When I4/mmm NbPd3(112) on F-43m BAs(110) is calculated with r²SCAN+rVV10 (remark: this method failed a lab check: work of separation), the work of separation is 2.60 J m⁻². We ran r²SCAN+rVV10 on trigonal Te(10-10) with an orthorhombic Sr2In2O5(100) overlayer and found that its work of separation is 1.26 J m⁻², its minimum atom–atom distance between film and substrate is 1.95 angstrom and its interface dipole potential is -0.684 eV. We ran r²SCAN+rVV10 on cubic BaSnO3(100) with a tetragonal AcOBr(001) overlayer and found that its work of separation is 0.438 J m⁻², its minimum atom–atom distance between film and substrate is 2.96 angstrom and its interface dipole potential is -0.992 eV. When monoclinic In2Ge2O7(010) with a rhombohedral NaTlO2(10-14) overlayer is calculated with r²SCAN+rVV10, the work of separation is 1.19 J m⁻², the minimum atom–atom distance between film and substrate is 2.11 angstrom and the interface dipole potential is -1.33 eV.